crystal & system & theory & Sr effective coordination number & d_mean(Sr), bond length [Å] & O effective coordination number & d_mean(O), bond length [Å] \\
\hline
monoclinic (P21/c) Hf0.5Zr0.5O2 with Sr on 3.12% of the cation sites and Ta on 6.25% of the cation sites & stress-free, one quasi-random Zr15Hf14Ta2SrO64 cell & r2SCAN+rVV10 & 6.8 & 2.371 & 3.4 & 2.130 \\